RPBE against the same mixture gives FeAl3 (space group P42/mnm) (compare: mixture) a ΔE_RPBE vs. competing-phase mixture of -22 meV per atom. RPBE against the same mixture gives NbAl4 (space group P4/nmm, tetragonal) (compare: mixture) a ΔE_RPBE vs. competing-phase mixture of 26 meV per atom. RPBE against the same mixture predicts that CaFeF5 (space group C2/c, monoclinic) (compare: mixture) has a ΔE_RPBE vs. competing-phase mixture of -12 meV per atom. RPBE against the same mixture predicts that LiAl(CO3)2 (space group R-3, rhombohedral) (compare: mixture) has a ΔE_RPBE vs. competing-phase mixture of 67 meV per atom. RPBE against the same mixture predicts that Rb3Sc2CrO6 (space group C2/m, monoclinic) (compare: mixture) has a ΔE_RPBE vs. competing-phase mixture of 134 meV per atom. RPBE against the same mixture predicts that HgB2S4 (space group I-4, tetragonal) (compare: mixture) has a ΔE_RPBE vs. competing-phase mixture of 172 meV per atom. RPBE against the same mixture predicts that GdGaAl (space group P-6m2, hexagonal) (compare: mixture) has a ΔE_RPBE vs. competing-phase mixture of 25 meV per atom. RPBE against the same mixture relaxed again gives CoNi14In7 (space group Amm2, orthorhombic) (compare: mixture) a ΔE_RPBE vs. competing-phase mixture of 54 meV per atom.